Calculations on a Zn–H defect pair (Zn_In–H_i) in bixbyite In2O3 (In site, CN = 6 (O), d_avg = 2.19 Å, M = 1 μB (q = +1), 0 μB (q = 0), metastable at q = 0) with HSE06 + one-dimensional multiphonon theory (remark: the host also self-traps holes; from an extrapolated curve; such values missed their lab check badly, and real capture can be far faster) yield a direct multiphonon capture cross-section at 300 K (hole capture at charge 0) of 2.7e-15 cm², a direct multiphonon capture cross-section at 150 K (hole capture at charge 0) of 3.9e-15 cm², a direct multiphonon capture cross-section at 450 K (hole capture at charge 0) of 2.2e-15 cm², a direct multiphonon capture coefficient at 300 K (hole capture at charge 0) of 1.4e-08 cm³/s and an activation energy of the capture cross-section near 300 K (hole capture at charge 0) of -0.01 eV. With DD-r2SCAN + one-dimensional multiphonon theory with HSE06 coupling, we obtain for a C–H defect pair (C_O–H_i) in alpha-Al2O3 (R-3c) (total spin moment of 0 μB in the +3 charge state and 1 μB in the +2 charge state, with a metastable structure in the +2 charge state) (remark: it has rearranged away from the named sites; one charge is never the lowest (negative U); the carrier changes its orbital on the way; one vibration describes it poorly; other routes probably dominate; the repulsion is overstated; such values missed their lab check badly, and real capture can be far faster) a direct multiphonon capture cross-section at 300 K (hole capture at charge +2) of 2.4e-23 cm².